DFT results

Crystal & System & Theory & Remark & Result \\
\hline
bare (110) face of molybdenum & reaction BuNH2 → C4H10N* + H* (by N-H scission; BuNH2 = butylamine), 1.12 nm² supercell, gas pressure 10 Pa & transition-state theory on optB88-vdW//r²SCAN+rVV10 & r2SCAN+rVV10 missed its lab check on sticking probabilities; with estimated vibrations & lg(k/s⁻¹) for the reaction starting from the adsorbed state, 250 °C 6.4 \\
a-SiO₂ with an OH site density of 4.1 sites/nm² & reaction O-[C6H15Si]* + Ru(EtCp)2 → O-Ru(EtCp)* + [C6H15Si]EtCp (Ru(EtCp)2 = bis(ethylcyclopentadienyl)ruthenium) at a full inhibitor layer of butyl(dimethylamino)dimethylsilane (bound by SiMe2(nBu)(NMe2) + H* → SiC6H15* + C2H7N; 2.1 per nm²), less one molecule per cell,, 1.45 nm² supercell, gas pressure 10 Pa & transition-state theory on ωB97M-V//r²SCAN+rVV10 & not checked against measurements; a higher saddle may lie on the way; from a constrained structure, not a true saddle; one patch of a glass that a learned potential made; the slab has a lower form; with estimated vibrations & lg(k/s⁻¹) for the reaction starting from the adsorbed state, 250 °C -30.2 \\
amorphous Al2O3 with 7.2 OH per nm² & reaction Mo(cht)(CO)3 → Mo(cht)(CO)2* + CO (Mo(cht)(CO)3 = tricarbonyl(cycloheptatriene)molybdenum) at a full inhibitor layer of bis(dimethylamino)dimethylsilane (bound by SiMe2(NMe2)2 + H* → SiC4H12N* + C2H7N; 1.8 per nm²), 1.11 nm² cell, gas at 10 Pa & transition-state theory on rev-vdW-DF2//r²SCAN+rVV10 & not checked against measurements; from a constrained structure, not a true saddle; one patch of a glass that a learned potential made; the constraint may raise the top; the slab has a lower form; with estimated vibrations & lg(k/s⁻¹) for the reaction starting from the adsorbed state, 250 °C -13.0 \\
Si(100)-(2×1), with one OH and one H on each dimer, and every OH on the same side of the row & reaction Si-H* + MoO2Cl2 → Si-(MoO2Cl2·H)*, 1.18 nm² cell, gas at 10 Pa & transition-state theory on HSE06-D3(BJ)//r²SCAN+rVV10 & r2SCAN+rVV10 missed its lab check on sticking probabilities; with estimated vibrations & lg(k/s⁻¹) for the reaction starting from the adsorbed state, 250 °C 3.5 \\
bare Cu(111) & reaction HfCp(NMe2)3 → Hf(C5H5)(NMe2)2* + NMe2* (HfCp(NMe2)3 = (cyclopentadienyl)tris(dimethylamido)hafnium) at a full inhibitor layer of 2,2,6,6-tetramethyl-3,5-heptanedione (enol) (bound by Hthd → C11H19O2* + ½ H2; 1.3 per nm²), 1.48 nm² cell, gas at 10 Pa & transition-state theory on optB88-vdW//r²SCAN+rVV10 & not checked against measurements; an unconfirmed saddle; the inhibitors move aside, over an unknown barrier; with estimated vibrations & lg(k/s⁻¹) for the reaction starting from the adsorbed state, 250 °C -11.2 \\
bare TiN(100) slab & reaction benzaldehyde → C7H5O* + H* (by C-H scission, with the H going to the surface's N), 1.16 nm² supercell, gas pressure 10 Pa & transition-state theory on optB88-vdW//r²SCAN+rVV10 & r2SCAN+rVV10 missed its lab check on sticking probabilities; with estimated vibrations & lg(k/s⁻¹) for the reaction starting from the adsorbed state, 250 °C -5.8 \\
bare (110) face of tungsten & reaction MoF6 → MoF5* + F* at a full inhibitor layer of 3-hexyne (bound by hexyne → C6H9* + ½ H2; 3.4 per nm²), less one molecule per cell,, 1.48 nm² supercell, gas pressure 10 Pa & transition-state theory on rev-vdW-DF2//r²SCAN+rVV10 & not checked against measurements; an unconfirmed saddle; with estimated vibrations & lg(k/s⁻¹) for the reaction starting from the adsorbed state, 400 °C 11.8 \\
bare Ru(0001) & reaction HfCp2Cl2 → Hf(C5H5)2Cl* + Cl* (HfCp2Cl2 = dichlorobis(cyclopentadienyl)hafnium) at a full inhibitor layer of (dimethylamino)trimethylsilane (bound by SiMe3(NMe2) → SiC5H14N* + ½ H2; 1.9 per nm²), 1.57 nm² cell, gas at 10 Pa & transition-state theory on rev-vdW-DF2//r²SCAN+rVV10 & not checked against measurements; an unconfirmed saddle; the inhibitors move aside, over an unknown barrier; with estimated vibrations & lg(k/s⁻¹) for the reaction starting from the adsorbed state, 250 °C 5.4 \\
bare (111) face of platinum & reaction HfCp2Me2 → Hf(C5H5)2Me* + Me* (HfCp2Me2 = bis(cyclopentadienyl)dimethylhafnium), 1.07 nm² supercell, gas pressure 10 Pa & transition-state theory on optB88-vdW//r²SCAN+rVV10 & r2SCAN+rVV10 missed its lab check on sticking probabilities; a lower path may exist; a lower, reacted state exists; its electronic state is in doubt; with estimated vibrations & lg(k/s⁻¹) for the reaction starting from the adsorbed state, 250 °C 10.7 \\
hydroxylated monoclinic ZrO₂(1̄11) with 4.5 bridging OH nm⁻² & reaction Hf(MeCp)2Me(OMe) → Hf(MeCp)2(OMe)* + Me* (Hf(MeCp)2Me(OMe) = methoxo(methyl)bis(methylcyclopentadienyl)hafnium), 1.33 nm² supercell, gas pressure 10 Pa & transition-state theory on optB88-vdW//r²SCAN+rVV10 & r2SCAN+rVV10 missed its lab check on sticking probabilities; includes a rearrangement of the surface; with estimated vibrations & lg(k/s⁻¹) for the reaction starting from the adsorbed state, 250 °C 4.1 \\
a-HfO₂ with an OH site density of 6.7 sites/nm² & reaction MoO2Cl2 → MoO2Cl* + Cl* at a full inhibitor layer of trimethoxy(propyl)silane (bound by Si(nPr)(OMe)3 + H* → SiC5H13O2* + CH4O; 2.5 per nm²), less one molecule per cell,, 1.19 nm² supercell, gas pressure 10 Pa & transition-state theory on ωB97M-V//r²SCAN+rVV10 & not checked against measurements; from a constrained structure, not a true saddle; one patch of a glass that a learned potential made; with estimated vibrations & lg(k/s⁻¹) for the reaction starting from the adsorbed state, 400 °C 10.2 \\
amorphous TiO2 with 4.1 OH per nm² & reaction [C5H7O2]* + MoCl5 → Cl* + [C5H7O2]MoCl4* at a full inhibitor layer of acetylacetone (enol) (bound by Hacac + OH* → C5H7O2* + H2O; 2.0 per nm²), 1.46 nm² cell, gas at 10 Pa & transition-state theory on HSE06-D3(BJ)//r²SCAN+rVV10 & not checked against measurements; from a constrained structure, not a true saddle; one patch of a glass that a learned potential made; the constraint may raise the top; with estimated vibrations & lg(k/s⁻¹) for the reaction starting from the adsorbed state, 400 °C 9.3 \\
amorphous Ta2O5 with 4.7 OH per nm² & reaction O-[C5H13O2Si]* + HfCl4 → O-HfCl3* + [C5H13O2Si]Cl at a full inhibitor layer of trimethoxy(propyl)silane (bound by Si(nPr)(OMe)3 + H* → SiC5H13O2* + CH4O; 1.6 per nm²), less one molecule per cell,, 1.27 nm² cell, gas at 10 Pa & transition-state theory on optB88-vdW//r²SCAN+rVV10 & not checked against measurements; one patch of a glass that a learned potential made; the slab has a lower form; with estimated vibrations & lg(k/s⁻¹) for the reaction starting from the adsorbed state, 250 °C -11.2 \\
wurtzite-structure (B4) CoO(0001) with 5.7 bridging OH per nm², standing in for the native oxide of cobalt & reaction [C2H3O2]* + Ru(tmm)(CO)3 → [C2H3O2]Ru(tmm)(CO)2* + CO (Ru(tmm)(CO)3 = tricarbonyl(trimethylenemethane)ruthenium) at a full inhibitor layer of acetic acid (bound by AcOH + OH* → C2H3O2* + H2O; 5.7 per nm²), less one molecule per cell,, 1.40 nm² supercell, gas pressure 10 Pa & transition-state theory on optB88-vdW//r²SCAN+rVV10 & not checked against measurements; an unconfirmed saddle; this method nearly closes the oxide's gap; with estimated vibrations & lg(k/s⁻¹) for the reaction starting from the adsorbed state, 250 °C -14.4 \\
bare WC(0001), ending in W & reaction [C6H5N]H* + Ru(EtCp)2 → [C6H5N]Ru(EtCp)* + EtCpH (Ru(EtCp)2 = bis(ethylcyclopentadienyl)ruthenium) at a full inhibitor layer of aniline (bound by aniline → C6H6N* + ½ H2; 3.4 per nm²), 0.88 nm² supercell, gas pressure 10 Pa & transition-state theory on rev-vdW-DF2//r²SCAN+rVV10 & not checked against measurements; crowded by its periodic images; with estimated vibrations & lg(k/s⁻¹) for the reaction starting from the adsorbed state, 250 °C -3.2 \\
amorphous Si3N4 with 4.3 NH2 and 4.3 NH per nm² & reaction Mo(NtBu)2(NMe2)2 → MoC12H30N4* (in which the surface's N-Si bond parts; Mo(NtBu)2(NMe2)2 = bis(tert-butylimido)bis(dimethylamido)molybdenum), 2.33 nm² cell, gas at 10 Pa & transition-state theory on optB88-vdW//r²SCAN+rVV10 & r2SCAN+rVV10 missed its lab check on sticking probabilities; its edge-sharing tetrahedra may be unusually reactive; one patch of a glass that a learned potential made; the slab has a lower form; with estimated vibrations & lg(k/s⁻¹) for the reaction starting from the adsorbed state, 250 °C -3.2 \\
bare (0001) face of cobalt & reaction [C2H3O2]* + Hf(NMe2)4 → NMe2* + [C2H3O2]Hf(NMe2)3* (Hf(NMe2)4 = tetrakis(dimethylamido)hafnium) at a full inhibitor layer of acetic acid (bound by AcOH → C2H3O2* + ½ H2; 6.8 per nm²), 1.47 nm² supercell, gas pressure 10 Pa & transition-state theory on optB88-vdW//r²SCAN+rVV10 & not checked against measurements; from a constrained structure, not a true saddle; with estimated vibrations & lg(k/s⁻¹) for the reaction starting from the adsorbed state, 250 °C -19.8 \\
amorphous MoO3 with 4.1 OH per nm² (a model of molybdenum's native oxide) & reaction O-H* + RuO4 → O-RuO3(OH)*, 1.46 nm² cell, gas at 10 Pa & transition-state theory on rev-vdW-DF2//r²SCAN+rVV10 & this method missed its lab check on sticking probabilities; an upper limit; from a constrained structure, not a true saddle; one patch of a glass that a learned potential made; with estimated vibrations & lg(k/s⁻¹) for the reaction starting from the adsorbed state, 250 °C 5.0 \\